Calculated properties

Task: estimate the RPBE ΔSCF on r2SCAN+rVV10 geometries result for a Ru atom (bonded to 8 C) of gaseous dicarbonyl(cyclopentadienyl)(ethyl)ruthenium (RuCpEt(CO)2) (isolated molecule) (remark: its lab check passed, but lacked some of these elements; less sure for a transition metal in a compound).
Answer: core-level Ru 3d5/2 binding-energy shift (relative to Ru bonded to 10 C in gaseous RuCp2) 1.41 eV

Q: What does PBEsol ΔSCF on r2SCAN+rVV10 geometries give for a surface Ru atom (bonded to H, 6 Al and 4 Ru, and to C of the adsorbate; 0.1 Å above the adsorbate-free surface's top heavy atom) beside reacted SiMe3F (split into C2H6FSi (on Ru) and CH3 (on Ru)) on clean RuAl(110) surface (surface concentration Γ = 1.00 nm⁻²) (remark: its lab check passed, but had no case like this; other products may be lower)?
A: The Ru 3d5/2 core-level shift with respect to the substrate line is 0.17 eV.

Task: estimate the r2SCAN ΔSCF on r2SCAN+rVV10 geometries result for a Ru atom (in C8H8O2Ru; bonded to 6 C, and to 2 Ru of the surface) of reacted tricarbonyl(1,3-cyclohexadiene)ruthenium (split into C8H8O2Ru (on Ru) and CO (on Ru)) on bare Ru(0001) (coverage 0.99 per nm²) (remark: not checked against measurements; other products may be lower; less sure for a transition metal in a compound).
Answer: core-level Ru 3d5/2 binding-energy shift (relative to Ru bonded to 7 C in gaseous Ru(chd)(CO)3, after adding the adsorbate-free surface's work function) -2.25 eV, initial-state part of the Ru 3d5/2 shift (relative to Ru bonded to 7 C in gaseous Ru(chd)(CO)3, after adding the adsorbate-free surface's work function) 0.35 eV and final-state (screening) part of the Ru 3d5/2 shift (relative to Ru bonded to 7 C in gaseous Ru(chd)(CO)3, after adding the adsorbate-free surface's work function) -2.60 eV

Task: estimate the r2SCAN ΔSCF on r2SCAN+rVV10 geometries result for a Ru atom (bonded to 10 C) of gaseous (2,4-dimethylpentadienyl)(ethylcyclopentadienyl)ruthenium (Ru(EtCp)(dmpd)) (isolated molecular species) (remark: its lab check passed, but lacked some of these elements; less sure for a transition metal in a compound).
Answer: core-level Ru 3d5/2 binding-energy shift (relative to Ru bonded to 10 C in gaseous RuCp2) -0.15 eV, initial-state part of the Ru 3d5/2 shift (relative to Ru bonded to 10 C in gaseous RuCp2) 0.15 eV and final-state (screening) part of the Ru 3d5/2 shift (relative to Ru bonded to 10 C in gaseous RuCp2) -0.30 eV